Calculated properties

At the DFT (LDA) level, Br2 In1 P2 V1 in P-6m2, #187 (-1% uniaxial strain along [1-100]) shows a density of states within about 0.2 eV of the Fermi level of 0.533 states/eV per atom, an energy relative to the unstrained cell of 0.391 meV/atom and a uniaxial stress, positive in tension of -0.582 GPa.
At the DFT-PBE level, PtFe$_{2}$ in C2/m, #12 shows a density of states within about 0.2 eV of the Fermi level of 0.833 states/eV per atom, a spin polarisation near the Fermi level of -58.43 % and a largest spin moment on one atom of 2.773 μB.
At the DFT-r2SCAN level, HfW$_{2}$N$_{3}$ in P$\bar{3}$m1, #164 (at the lattice parameters of HfNb$_{2}$N$_{3}$) shows a density of states within about 0.2 eV of the Fermi level of 0.390 states/eV per atom.
At the r²SCAN+D3(BJ) level, Au2AgSn in Amm2 shows a density of states within about 0.2 eV of the Fermi level of 0.257 states/eV per atom.
According to DFT-PBE, Ta2VN3 in P-6 (remark: doubtful) has a density of states within about 0.2 eV of the Fermi level of 0.199 states/eV per atom.
At the SCAN level, LiFeP in P4/nmm shows a density of states within about 0.2 eV of the Fermi level of 0.476 states/eV per atom.
According to DFT (LDA), FeNiSbBr in P3m1, #156 (at the lattice parameters of FeNiAsBr) has a density of states within about 0.2 eV of the Fermi level of 1.085 states/eV per atom, a mean Fermi velocity of 1.830 10⁵ m/s, a spin polarisation near the Fermi level of -51.03 % and a largest spin moment on one atom of 2.043 μB.
At the DFT-PBEsol level, Li4NbO4 in I4/m shows a density of states within about 0.2 eV of the Fermi level of 0.031 states/eV per atom.
According to rSCAN, AlSb in R$\bar{3}$m, #166 (at 8 GPa) has a density of states within about 0.2 eV of the Fermi level of 0.461 states/eV per atom and a mean Fermi velocity of 15.31 10⁵ m/s.
According to DFT-PBE, A15 Ti$_{3}$Pt has a density of states within about 0.2 eV of the Fermi level of 1.246 states/eV per atom.
According to DFT-PBE, Fe$_{2}$CTe in Pmc2$_{1}$, #26 has a density of states within about 0.2 eV of the Fermi level of 0.800 states/eV per atom, a spin polarisation near the Fermi level of -49.51 % and a largest spin moment on one atom of 0.691 μB.
At the AM05 level, LaAg in Pm-3m (on the lattice of LaHg) shows a density of states within about 0.2 eV of the Fermi level of 1.092 states/eV per atom and a mean Fermi velocity of 4.265 10⁵ m/s.